Computed values

InGa3Se4 in P3m1, neutral vacant Se site (site 2 of 4), 32-atom cell, from the pure elements by PBE+D3 (remark: doubtful: it includes the strain energy of another functional's geometry) -> formation energy E_f 3.08 eV
Mg2B2O5 in P-1, N substituting for O (site 1 of 5), 5% N by PBE0@PBE -> computed HOMO-LUMO gap 3.925 eV, total spin magnetic moment of the cell 1 μB, maximum atom-resolved spin moment 0.291 μB
(100)-oriented epsilon-Ag3Sn surface in Pmmn, 7.2 Å film by PBEsol -> average DOS within approximately ±0.2 eV of the Fermi level 0.293 states/eV per atom
InScGaAlO6 in Cm by LAK (remark: doubtful) -> hole conductivity effective mass (directional harmonic mean) 2.381 m0
Hf2CN in R-3m, neutral vacant N site, 28-atom cell, from the pure elements by PBEsol -> formation energy E_f 3.40 eV
BiSbSeTe2 in R3m, sheet, 2 layers by HSE06@PBE -> computed smallest direct gap 0.726 eV
VCoSi in F-43m by PBE -> ΔE_f -0.56 eV per atom
TiNb2N3 in Cmcm by PET-OMAD-S (machine-learned potential) -> bulk modulus 281 GPa
(110)-oriented TiRu2Cu surface in P4/mmm, 6.5 Å film by PBEsol -> average DOS within approximately ±0.2 eV of the Fermi level 1.155 states/eV per atom
TiO2 (titanium dioxide) in P6222, (10-11) facet, 3.9 Å film by PBEsol -> γ_surf 0.54 J m⁻² [observed: TiO2 (rutile, P42/mnm): mean surface energy 2.2 J/m² (anhydrous surface)]
Mg3Zn3S5Se in P3m1, neutral S vacancy (site 3 of 5), 36-atom cell by r2SCAN -> average outward displacement of the defect's nearest neighbors -0.223 Å, maximum atomic displacement in the host lattice 0.267 Å
(001)-oriented orthorhombic SrCuO2 surface, 4.0 Å film by LDA -> E_vac − E_CBM 4.01 eV
AgCrS2 in R3m, (11-20) surface, 5.2 Å film by LDA -> net spin moment 0.75 Bohr magnetons per atom
InI (indium(I) iodide) in Cmcm, (001) facet, 7.0 Å film by BLYP (remark: doubtful: it includes the strain energy of another functional's geometry) -> γ_surf -0.02 J m⁻²
rhombohedral tungsten disulfide, atomically thin sheet, 2 layers by HSE06@PBE (remark: doubtful) -> E_vac − E_CBM 3.52 eV
HfTiNbN3 in C2, P substituting for N (site 2 of 3), 1 in 15 by PET-MAD-S 1.6 (machine-learned potential) -> substitution energy 3.07 eV